{"formula": "TiTeSe4", "sg": "Imma", "xc": "HSE06", "calculated band gap [eV]": 0.5}
{"formula": "hexagonal LiBH4", "xc": "r²SCAN", "calculated band gap [eV]": 7.3}